Calculated properties

When a surface Zn atom (bonded to 3 O, and to N of the adsorbate; 0.7 Å below the adsorbate-free surface's top heavy atom) beside the adsorbed product of the step O-H* + Hf(NMe2)4 → O-Hf(NMe2)3* + HNMe2 on hydroxylated wurtzite ZnO(0001) (5.6 bridging OH/nm²) (areal coverage of 0.92 per square nanometer) is calculated with PBEsol ΔSCF on r²SCAN+rVV10 geometries (remark: its lab check passed, but had no case like this; the slab has an unscreened polarization field; the slab's own field lowers the top's lines by roughly 0.2 eV against the substrate's; its calibration, in a metal, may not carry over; the product may have lower forms), the binding energy Eb of the zinc 2p3/2 level with respect to the vacuum level of the surface without adsorbates (calibrated to one measured line) is 1024.01 eV. When a surface Zn atom (bonded to 3 O, and to O of the adsorbate; 1.6 Å below the adsorbate-free surface's top heavy atom) beside reacted HCOOH (split into CHO2 (on In and Zn) and H (on O)) on bare amorphous InGaZnO4 (coverage 0.86 per nm²) is calculated with PBEsol ΔSCF on r²SCAN+rVV10 geometries (remark: its lab check passed, but had no case like this; one small patch, and a learned potential made the glass; its calibration, in a metal, may not carry over; other products may be lower), the binding energy Eb of the zinc 2p3/2 level with respect to the vacuum level of the surface without adsorbates (calibrated to one measured line) is 1027.47 eV.